HSE06 gives Y₃LuZn₂In₂ (space group I4mm) a density of states within about 0.4 eV of the Fermi energy of 0.490 states/eV per atom, a GH of 39.70 GPa, an E_VRH of 98.36 GPa, an ω_max(Γ) of the simulation cell of 182.3 cm⁻¹, an enthalpy of mixing ΔH_mix from the P4/mmm end members Y₂ZnIn and Lu₂ZnIn of -0.356 meV/atom and a Poisson's ratio (Hill) of 0.239. PBEsol gives MgAl (space group Pmmm) a density of states within about 0.4 eV of the Fermi energy of 0.413 states/eV per atom, a direction-averaged Drude plasma frequency of 9.446 eV, a Drude ħω_p (ab-plane component) of 9.718 eV, a c-axis Drude plasma frequency of 8.878 eV, a bulk resistivity × MFP, directional mean of 7.260 10⁻¹⁶ Ω m² and a basal-plane ρλ of 6.960 10⁻¹⁶ Ω m². r²SCAN gives Ba3Fe2PbO9 (space group P-3m1) (remark: not the ground state) a density of states within about 0.4 eV of the Fermi energy of 0.113 states/eV per atom, a spin polarisation near the Fermi level of 72.18 % and a largest on-site spin moment of 3.375 Bohr magnetons. SCAN+rVV10 gives AuPbSb (space group F4̄3m) (remark: doubtful) a density of states within about 0.4 eV of the Fermi energy of 0.290 states/eV per atom. optB88-vdW predicts that gold monoselenide (space group C2/m) has a density of states within about 0.4 eV of the Fermi energy of 0.147 states/eV per atom. r²SCAN gives Mn₆Al₂GaSi₃ (space group Immm) a density of states within about 0.4 eV of the Fermi energy of 0.435 states/eV per atom, a spin polarisation near the Fermi level of -29.91 %, an ω_max(Γ) of the simulation cell of 368.4 cm⁻¹, a largest on-site spin moment of 2.588 Bohr magnetons and an enthalpy of mixing ΔH_mix from the I4/mmm end members Mn₂AlSi and Mn₂GaSi of -0.977 meV/atom. LDA predicts that Ta2NbRu6Pt3 (space group C2/m) (at 6 GPa) has a density of states within about 0.4 eV of the Fermi energy of 0.727 states/eV per atom. PBEsol gives Ca₂La₄Pd₃Pt₃ (space group I4/mmm) a density of states within about 0.4 eV of the Fermi energy of 0.570 states/eV per atom. PBEsol+SOC predicts that MgTi5Al2 (space group Cmmm) has a density of states within about 0.4 eV of the Fermi energy of 1.105 states/eV per atom. MVS predicts that ordered HfS₁.₂₅Te₀.₇₅ (space group P3m1) has a density of states within about 0.4 eV of the Fermi energy of 0.198 states/eV per atom. TM predicts that La8AgAuAl2 (space group I4/mmm) (+4.5% shear strain between [100] and [001]) has a density of states within about 0.4 eV of the Fermi energy of 1.025 states/eV per atom, a strain energy per atom of 5.414 meV/atom and a tangential stress of 1.303 GPa. r2SCAN+rVV10 gives Sc₃SiO (space group P4/mbm) a density of states within about 0.4 eV of the Fermi energy of 0.560 states/eV per atom.